{"compound": "BaI9", "space_group": "Cm, monoclinic", "method": "PBE", "volumetric mass density [g/cm3]": 1.49, "energy of cohesion [eV/atom]": 1.90}
{"compound": "Cs7Sr17I39", "space_group": "P1, triclinic", "method": "r2SCAN+rVV10", "enthalpy of formation [eV/atom]": -1.88}
{"compound": "Na4Si5N8", "space_group": "P21212, orthorhombic", "method": "r2SCAN", "V/N [A^3/atom]": 10.9}
{"compound": "Ag2Ba3O5Br", "space_group": "P4/mmm", "method": "r2SCAN+rVV10", "maximum local magnetic moment [μB]": 0.46, "volume magnetization μ0M [T]": 0.00, "spin polarization ratio at the Fermi energy (absolute value) [%]": 0.0, "energy by which FM order is favored over the best competing order [meV per magnetic atom]": -20}
{"compound": "Mn2TeO6", "space_group": "P42/mnm, tetragonal", "method": "r2SCAN+U", "degree of spin polarisation of a current flowing in the best direction [%]": 0.0, "maximal altermagnetic spin-splitting energy [eV]": 0.00, "mean altermagnetic spin-splitting energy ⟨ΔE⟩ [eV]": 0.000, "E(lowest non-altermagnetic order) − E(lowest altermagnetic order) [meV per magnetic atom]": -103.0}
{"compound": "K2SnTe5", "space_group": "I4/mcm, tetragonal", "method": "r2SCAN", "V/N [A^3/atom]": 41.7}
{"compound": "YbHfF6", "space_group": "Fm-3m", "method": "r2SCAN", "volumetric mass density [g/cm3]": 4.88, "ΔE vs. competing phases [meV/atom]": 24, "energy of cohesion [eV/atom]": 5.76}
{"compound": "α-OsP4", "space_group": "P21/c", "experimental value": "band gap 0.4 eV (r, CdP4 type, powder, 300 to 500 K, thermal gap, twice the resistivity activation energy, resistivity vs temperature)", "method": "r2SCAN+rVV10", "calculated band-gap energy [eV]": 0.81}
{"compound": "KSrP", "space_group": "P63/mmc, hexagonal", "method": "r2SCAN", "calculated smallest direct band-gap energy Eg,dir [eV]": 0.77}
{"compound": "BaYCo2O5", "space_group": "P4/mmm, tetragonal", "method": "r2SCAN+U", "volumetric mass density [g/cm3]": 6.22, "electronic density of states at the Fermi level N(EF) [per eV per atom]": 0.10}
{"compound": "Tl2Ba2O5", "space_group": "Ima2, orthorhombic", "method": "r2SCAN", "enthalpy of formation [eV/atom]": -1.76}
{"compound": "ScCo3B2", "space_group": "P6/mmm", "system": "no spin", "method": "r2SCAN", "volumetric mass density [g/cm3]": 6.72, "energy of cohesion [eV/atom]": 5.55, "electronic density of states at the Fermi level N(EF) [per eV per atom]": 0.513}
{"compound": "ThPt2Cu", "space_group": "R-3m, rhombohedral", "method": "r2SCAN", "calculated band-gap energy [eV]": 0.00}
{"compound": "MnFeO2(OH)2", "space_group": "P21", "method": "r2SCAN+U", "calculated band-gap energy [eV]": 1.41}
{"compound": "Be2(BF4)F3", "space_group": "C2, monoclinic", "method": "r2SCAN", "enthalpy of formation [eV/atom]": -3.29}
{"compound": "BaSF", "space_group": "C2/m, monoclinic", "method": "r2SCAN+rVV10", "modulus of rigidity [GPa]": 25, "Young's modulus [GPa]": 64}
{"compound": "ZnGa2GeN4", "space_group": "I-4, tetragonal", "method": "HSE06, on the structure from r2SCANh, of the electrons alone, at long wavelengths", "refractive index from the HSE06 hybrid functional": 2.278, "HSE06 birefringence": 0.003}
{"compound": "chalcopyrite CuAlS2", "experimental value": "bulk modulus 94 GPa (chalcopyrite)", "method": "r2SCAN+rVV10", "bulk modulus [GPa]": 91}
{"compound": "SrAuAs", "space_group": "P63/mmc, hexagonal", "method": "r2SCAN+rVV10", "V/N [A^3/atom]": 24.3}
{"compound": "Lu3SbF12", "space_group": "Pm", "method": "r2SCAN", "V/N [A^3/atom]": 12.3}
{"compound": "SrNi2Si2", "space_group": "I4/mmm, tetragonal", "method": "PBE", "enthalpy of formation [eV/atom]": -0.56}
{"compound": "Lu2Co7Pd5", "space_group": "I4/mmm", "method": "r2SCAN", "enthalpy of formation [eV/atom]": -0.43}
{"compound": "Na2La2Fe2Cl3", "space_group": "P-3m1", "method": "PBE", "calculated band-gap energy [eV]": 0.00}
{"compound": "FeAlRh2O6", "space_group": "P-6m2, hexagonal", "method": "PBE+U", "V/N [A^3/atom]": 10.7}